Task: estimate the rev-vdW-DF2 result for the band of the symmetric C-H stretch of CH3 bonded to O (one mode per cell) at the reacting site after the step O-H* + SiMe3(OMe) → O-SiMe2(OMe)* + CH4 on low-cristobalite SiO₂(101) (single-silanol coverage: 4.9 nm⁻²) (1.6 nm² per periodic cell) (remark: the product may have lower forms).
Answer: mean length of the stretching bonds 1.102 Å